{"compound": "trigonal AlBaLiF6", "space_group": "P312", "system": "(11-20) facet, film thickness 5.1 Å", "method": "HSE06", "conduction band minimum below the vacuum level [eV]": 1.3}
{"compound": "monoclinic CuKH2", "space_group": "C2/m", "system": "(110) facet, film thickness 4.2 Å", "method": "PBEsol", "conduction band minimum below the vacuum level [eV]": 1.9}
{"compound": "orthorhombic ordered InP0.2As0.2Sb0.6", "space_group": "Imm2", "system": "(010) facet, film thickness 6.7 Å", "method": "PBEsol", "conduction band minimum below the vacuum level [eV]": 4.6}
{"compound": "beta-CrRbCl3", "system": "(100) facet, film thickness 12.0 Å", "method": "AM05", "remark": "not the ground state", "conduction band minimum below the vacuum level [eV]": 3.0}
{"compound": "KAgSe", "space_group": "P4/nmm", "system": "(100) surface, 4.4 Å film", "method": "HSEsol", "conduction band minimum below the vacuum level [eV]": 1.7}
{"compound": "monoclinic InHBr", "space_group": "C2/m", "system": "(010) facet, film thickness 13.1 Å", "method": "TM", "conduction band minimum below the vacuum level [eV]": 3.2}
{"compound": "Pb3CdSSe3", "system": "sheet", "method": "r²SCAN", "remark": "doubtful", "conduction band minimum below the vacuum level [eV]": 3.3}
{"compound": "CsNa2H2F", "space_group": "Immm", "system": "(010) surface, 6.9 Å film", "method": "r2SCAN+rVV10", "conduction band minimum below the vacuum level [eV]": 0.5}
{"compound": "orthorhombic Sn2PbS2Se", "space_group": "Cmc2_1", "system": "(110) facet, film thickness 5.7 Å", "method": "PBEsol", "conduction band minimum below the vacuum level [eV]": 3.3}
{"compound": "orthorhombic Li2SiO3 (lithium metasilicate)", "space_group": "Cmc2_1", "system": "(110) facet, film thickness 14.0 Å", "method": "r²SCAN", "conduction band minimum below the vacuum level [eV]": 1.1}
{"compound": "RhTeBr", "space_group": "P21/m", "system": "sheet, 1 layer", "method": "LDA", "conduction band minimum below the vacuum level [eV]": 5.5}
{"compound": "trigonal InSiTe3", "space_group": "P-31m", "system": "isolated sheet, 1 layer thick", "method": "GAM", "conduction band minimum below the vacuum level [eV]": 4.1}